Compound; Symmetry; System; Functional; Atomic volume [Å³ per atom]
C2 La1 W1; Cmcm; -; r²SCAN; 16.2
Ni3 Zn1; Pm-3m; -; PBE; 11.5
PtAlSn; F-43m; -; r²SCAN; 19.5
Cs2 Te1; Pnma; -; r²SCAN+rVV10; 48.6
Se3 Y2; Fddd; -; PBE; 29.3
Na2 O4 Pb1 Ti1; C2; spin-unpolarized; r²SCAN; 15.3
Ba1 Hf2 O6 Pb1; R3m; -; PBE; 14.8
Ba4 Fe3 Hf1 O12; R3m; -; r²SCAN; 13.7
(NH4)2NaCrF6; Fm-3m; -; r²SCAN; 8.4
Bi2 Sr1 Te4; R-3m; -; PBE; 37.4
CuMn7O12; P1; -; r²SCAN; 9.9
Ca1 Co1 Fe2 O6; C2; -; r²SCAN; 12.0